Calculated properties

ScTaAg in P4/nmm was studied in r2SCAN, where its mean Bader effective charge QB of Sc equals 1.47 e, its mean Bader effective charge QB of Ta equals -0.55 e and its mean Bader effective charge QB of Ag equals -0.92 e.